Simulation summary

La2Ni4GeP3 (P4mm); r2SCAN; (ρλ)_max (worst transport axis) 15.1 ×10⁻¹⁶ Ω m²